{"formula": "monoclinic Na₂AgIn₃ (10-1) surface", "sg": "Cm", "xc": "RPBE", "remark": "on the second side of (10−1), next to In and Na", "energy of N2's fragments side by side in RPBE [eV]": 3.08}